First-principles data

compound & space group & case & functional & remark & result \\
\hline
AgF2H & R-3m & -1% equibiaxial strain in (0001) & PBEsol & - & energy relative to the unstrained structure 0.363 meV atom⁻¹; average in-plane stress (tensile positive) -0.179 GPa \\
Ba2WO5 & Pnma & +0.75% [001]/[100] shear strain & PET-MAD-S 1.6+D3(BJ) (machine-learned potential) & - & energy relative to the unstrained structure 0.135 meV atom⁻¹; shearing stress 0.387 GPa \\
CoPdNi4 & C2/m & +3% [100] uniaxial strain & EAM (force field) & - & energy relative to the unstrained structure 3.379 meV atom⁻¹; uniaxial tensile stress (negative in compression) 3.157 GPa \\
FeGa3 & P42/mnm & -0.75% uniaxial strain along [100] & MACE-MPA-0+D3(BJ) (machine-learned potential) & - & energy relative to the unstrained structure 0.357 meV atom⁻¹; uniaxial tensile stress (negative in compression) -0.991 GPa \\
SmScSi & I4/mmm & +2.4% biaxial strain parallel to (100), zero out-of-plane strain & SevenNet-l3i5 (machine-learned potential) & - & energy relative to the unstrained structure 13.15 meV atom⁻¹; average in-plane stress (tensile positive) 3.457 GPa \\
β-HgS & F-43m & -2.4% [111] uniaxial strain & PBEsol & - & energy relative to the unstrained structure 2.968 meV atom⁻¹; uniaxial tensile stress (negative in compression) -1.544 GPa \\
Hf5Te4 & I4/m & +0.5% equibiaxial strain in (001) & PET-MAD-S 1.6 (machine-learned potential) & - & energy relative to the unstrained structure 0.562 meV atom⁻¹; average in-plane stress (tensile positive) 0.715 GPa \\
InSb3S2Te4 & Pm & +2% biaxial strain parallel to (001), zero out-of-plane strain & rev-vdW-DF2 & - & energy relative to the unstrained structure 6.081 meV atom⁻¹; average in-plane stress (tensile positive) 1.588 GPa \\
Ti3Al7 & C2/m & -3.6% equibiaxial strain in (001) & PET-OMAD-S (machine-learned potential) & - & energy relative to the unstrained structure 30.82 meV atom⁻¹; average in-plane stress (tensile positive) -9.483 GPa \\
Rb2SiH6 & Fm-3m & -3% biaxial strain parallel to (111), zero out-of-plane strain & r2SCAN & - & energy relative to the unstrained structure 4.736 meV atom⁻¹; average in-plane stress (tensile positive) -1.636 GPa \\
Cd2ZnSSe2 & Cmc2_1 & -2.4% [100] uniaxial strain & Stillinger-Weber (force field) & - & energy relative to the unstrained structure 4.247 meV atom⁻¹; uniaxial tensile stress (negative in compression) -2.407 GPa \\
Al6C3N2 & R-3m & +1% uniaxial strain along [1-100], other dimensions held & GAM & - & energy relative to the unstrained structure 0.820 meV atom⁻¹; uniaxial tensile stress (negative in compression) 2.666 GPa \\
ZrWCoSi2 & I-4m2 & +1.5% equibiaxial strain in (001) & MACE-MPA-0 (machine-learned potential) & - & energy relative to the unstrained structure 3.925 meV atom⁻¹; average in-plane stress (tensile positive) 2.668 GPa \\
LiYbAg2Sb2 & P-3m1 & +3% biaxial strain in the (0001) plane, other dimensions held & PBEsol & - & energy relative to the unstrained structure 17.57 meV atom⁻¹; average in-plane stress (tensile positive) 4.078 GPa \\
Pt2In3 & P-3m1 & -1% uniaxial strain along [11-20] & PBEsol & doubtful & energy relative to the unstrained structure 0.644 meV atom⁻¹ \\
pyrochlore Y2Zr2O7 & - & +2.4% [001] uniaxial strain & SevenNet-l3i5 (machine-learned potential) & - & energy relative to the unstrained structure 5.992 meV atom⁻¹; uniaxial tensile stress (negative in compression) 5.970 GPa \\
ε-TiO & - & -1.5% equibiaxial strain in (0001) & PBEsol & - & energy relative to the unstrained structure 6.474 meV atom⁻¹; average in-plane stress (tensile positive) -7.123 GPa \\
InAl7N2P6 & Pmm2 & +2.4% uniaxial strain along [010], other dimensions held & PBEsol & - & energy relative to the unstrained structure 5.671 meV atom⁻¹; uniaxial tensile stress (negative in compression) 4.206 GPa \\
Pb2Cd2SnS5 & I4mm & +0.5% equibiaxial strain in (110) & PBEsol & - & energy relative to the unstrained structure 0.407 meV atom⁻¹; average in-plane stress (tensile positive) 0.700 GPa \\
Ag2O3 & Fdd2 & +1.12% [010]/[001] shear strain & PET-OMat-S+D3(BJ) (machine-learned potential) & - & energy relative to the unstrained structure 0.222 meV atom⁻¹; shearing stress 0.508 GPa \\
PtS & P4_2/m & -1% equibiaxial strain in (100) & PBEsol & - & energy relative to the unstrained structure 2.371 meV atom⁻¹; average in-plane stress (tensile positive) -2.229 GPa \\
Nb7Ru & Im-3m & under uniaxial strain of +4.5% in the [001] direction, other dimensions fixed & MACE-MPA-0 (machine-learned potential) & - & energy relative to the unstrained structure 33.38 meV atom⁻¹; uniaxial tensile stress (negative in compression) 12.92 GPa \\
ZrSe2O6 & P-3m1 & -3% equibiaxial strain in (0001) & MACE-MPA-0+D3(BJ) (machine-learned potential) & - & energy relative to the unstrained structure 16.18 meV atom⁻¹; average in-plane stress (tensile positive) -5.198 GPa \\
Li2Ba2BiSb & Imma & +2% biaxial strain in the (001) plane & PBEsol & - & energy relative to the unstrained structure 4.225 meV atom⁻¹; average in-plane stress (tensile positive) 1.155 GPa \\
TaSSe & - & 2D sheet, +3% uniaxial strain along the shortest lattice vector, other dimensions fixed & PET-OMat-S (machine-learned potential) & - & energy relative to the unstrained structure 7.703 meV atom⁻¹; 2D uniaxial stress σ (positive in tension) 2.430 N/m \\
TiRh4Zn2Ge & P4/mmm & +1% biaxial strain in the (001) plane & PET-MAD-S 1.6 (machine-learned potential) & - & energy relative to the unstrained structure 1.950 meV atom⁻¹; average in-plane stress (tensile positive) 2.326 GPa \\
Mg2CdS2Te & Cmc2_1 & +4.5% biaxial strain parallel to (001), zero out-of-plane strain & PET-OMAD-S+D3(BJ) (machine-learned potential) & - & energy relative to the unstrained structure 34.35 meV atom⁻¹; average in-plane stress (tensile positive) 4.412 GPa \\
Fe4NiGa2 & R-3m & +1.5% equibiaxial strain in (0001) & PET-OMat-S (machine-learned potential) & - & energy relative to the unstrained structure 5.451 meV atom⁻¹; average in-plane stress (tensile positive) 4.686 GPa \\
Cd3HgSe4 & Pm & -3.6% equibiaxial strain in (100) & PBEsol & - & energy relative to the unstrained structure 20.20 meV atom⁻¹; average in-plane stress (tensile positive) -3.109 GPa \\
ZrTiS4 & P2/m & -3% equibiaxial strain in (100) & rev-vdW-DF2 & - & energy relative to the unstrained structure 20.47 meV atom⁻¹; average in-plane stress (tensile positive) -5.379 GPa \\
gray As & R-3m & +2% uniaxial strain along [1-100] & rVV10 & - & energy relative to the unstrained structure 2.433 meV atom⁻¹; uniaxial tensile stress (negative in compression) 1.665 GPa \\
MgHg4S2Se3 & R3m & -2.25% biaxial strain parallel to (0001), zero out-of-plane strain & PBEsol & - & energy relative to the unstrained structure 11.08 meV atom⁻¹; average in-plane stress (tensile positive) -2.999 GPa \\